First-principles data

According to LC-ωPBE-D3(BJ)/SMD//B3LYP-D4, the aqueous cleavage of the Si-O bond of Si(OH)-O at a corner of the prism Si6O9, on the edge between its two triangles, whose other corners bear H (a cluster model of SiO2) by water (helped by H3PO4) (3 further explicit waters, etchant at 1 mol/L, associative path) (remark: this method missed its lab check) has a Gibbs energy of the product complex relative to the separated reactants (25 °C) of 24.2 kJ/mol.
At the r²SCAN-D4/SMD//B3LYP-D4 level, the aqueous cleavage of the Si-N bond of Si(NH2)2-NH in the ring Si(NH2)2NH(SiH2NH)3 (a cluster model of silicon nitride) by HF2⁻ (3 further explicit waters, etchant at 1 mol/L, associative path) (remark: this method missed its lab check) shows a Gibbs energy of the product complex relative to the separated reactants (25 °C) of -63.1 kJ/mol.